Simulation summary

restructured clean β-Si$_3$N$_4$(0001) after a surface uptake of 9.3 HF nm⁻² (surface area of 1.50 nm² per cell) was studied in RPBE//r²SCAN+rVV10 (remark: a rebuilt layer, which a real surface needn't reach), where its vacuum-level shift ΔE$_{vac}$ from the unmodified surface, with the slab-interior potential as reference equals -0.90 eV.